Calculated properties

r²SCAN+rVV10 gives CO adsorbed on bare β-Si3N4(10-10) (coverage 0.76 per nm², intact) (remark: a bond of the surface opens) a net Bader charge on the adsorbate of 0.62 e and a vacuum level shift on adsorption of 0.24 eV. HSE gives O interstitial near the amorphous Al2O3/amorphous In3GaZn2O8 interface (depth 1.5 Å in a-Al2O3 from interface 2, 2 O bonds at charge +2, 2 Al + 1 Ga bonds at charge -2, Fermi level at the a-In3GaZn2O8 valence-band maximum, referenced to O2 molecules) (remark: one site in one model; not converged with the cell's size; not checked against measurements) a formation energy (charge +2) of -0.30 eV. HSE predicts that substitutional lead on the zinc site (Pb(Zn)) in rhombohedral IGZO (R3m, No. 160) (modeled as ordered, charge state q = +2) (remark: its small supercell probably lowers the symmetry) has an on-site force constant of Pb (softest direction) of 25.0 eV/Å², an on-site force constant of Pb (intermediate direction) of 25.1 eV/Å² and an on-site force constant of Pb (stiffest direction) of 25.2 eV/Å². LAK on r²SCAN geometries predicts that an O atom (bonded to 2 Ga and 2 Zn; to 2 Ga and 1 Zn without the defect; 3.65 Å from the defect) at an O vacancy (charge +2; the missing O was bonded to 1 Ga and 3 Zn; nearest metals Ga at 2.2 Å, Zn at 2.7 Å, Zn at 2.8 Å, Zn at 2.8 Å and Zn at 3.1 Å) in amorphous gallium-zinc oxide (1:1 Ga:Zn) (remark: such values missed their lab check; a learned potential made the glass; includes a lasting rearrangement of the glass) has a quadrupole coupling C_Q of ¹⁷O of 2.24 MHz. r²SCAN+rVV10 predicts that the etch step (*Si)2(*SiI)SiI + H2O(g) → (*Si)2(*SiI)Si(OH) + HI(g) (H2O replacing I) on I-terminated Si(100)-(2×1) (one I per dimer atom) (simulation box with 1.18 nm² in-plane area) (remark: includes the strain of a crowded layer) has a length of the new Si-O bond in the product of 1.64 Å. ωB97M-V/SMD//B3LYP-D4 predicts that the aqueous-phase reaction of OH⁻ and N(CH3)4⁺ with the silicon cluster model Si(SiH3)3-SiH3 that breaks the Si–Si bond (reactants plus 3 explicit H2O, preformed etchant complex conc. 1 M, associative mechanism) (remark: this method missed its lab check) has a Gibbs energy barrier at 25 °C (largest rise from the reactants or any minimum reached first) of 59.4 kJ/mol and a log10 of the Eyring rate per bond in s⁻¹ (25 °C, 1 mol/L of preassociated etchant) of 2.4. r²SCAN predicts that potassium diffusing by the vacancy mechanism in cubic AlSc (Pm-3m, No. 221) (occupying the Sc lattice site, associated with a missing Sc atom) (remark: this method missed its lab check; the whole cell distorts, so it may depend on the cell's size; may not be converged with the cell's size; an upper bound) has an activation energy of diffusion at a fixed vacancy concentration of 1.74 eV. PBEsol on r²SCAN+rVV10 geometries predicts that a free-standing (11-20) film of 8 cation layers cut from hexagonal (P-3m1) La2O3 (indexed on a 3.9 × 3.9 × 6.1 Å cell, with 2 H2O taken up on each face per 41 Å² cell) (remark: not checked against measurements; sensitive to the arrangement of H) has a magnitude of the difference between its faces' vacuum levels of 0.01 eV. HSE06+D3(BJ) predicts that substitutional S on the O site near the interface of amorphous Al2O3 on monolayer MoS2 (3.6 Å into the amorphous Al2O3 from interface 1, at a site bonded to 3 Al, Fermi level at the VBM of monolayer MoS2, against orthorhombic S8 and O2 molecules) (remark: one site in one model; not converged with the cell's size; not checked against measurements) has a formation energy (charge +1) of 3.34 eV. r²SCAN+rVV10 on r²SCAN geometries predicts that cleavage along the (10-11) plane of hexagonal yttrium (P63/mmc, No. 194) (split where the atomic layer spacing is 2.32 Å) (remark: not checked against measurements) has a relaxed work of separation (both faces together, in the 1×1 cell) of 2.33 J/m², a rigid work of separation (both faces together, unrelaxed) of 2.40 J/m² and a peak traction (in rigid separation, estimated at r2SCAN's peak opening) of 9.23 GPa. HSE06 on r²SCAN geometries predicts that an O atom (neighbours In at 2.12 Å (which has 5 O), In at 2.12 Å (4 O), In at 2.16 Å (5 O); 2.52 Å from the defect) at an O vacancy holding one H (charge +1; as H on metal; the missing O was bonded to 4 In; nearest metals In at 2.1 Å, In at 2.1 Å, In at 2.5 Å, In at 2.9 Å and Zn at 3.7 Å) in amorphous In-Ga-Zn oxide (In:Ga:Zn = 10:1:1) (remark: such values missed their lab check; a learned potential made the glass) has a quadrupole coupling C_Q of ¹⁷O of 5.54 MHz and a field-gradient asymmetry η of 0.45. r²SCAN+rVV10 gives a Pd adatom on Ir(111) (remark: this method missed its lab check on metal adatoms) an adsorption energy from the free atom (negative if bound) of -4.014 eV.